DFT results

H at an interstitial site in amorphous InGaZnO$_4$ formed by cooling at 270 K/ps, simulation cell of 168 atoms, sample ID 8; DD-PBE0 + transition-state theory with r2SCAN prefactors (remark: a learned potential made the glass; the activation energy is too high, to judge by measurements; the highest saddle's energy is only estimated); Arrhenius E$_a$ of defect diffusivity D, charge +1, 100–400 °C 1.10 eV; common logarithm of the pre-exponential diffusion constant D₀ in cm² s⁻¹, charge state +1, 100 to 400 °C -1.7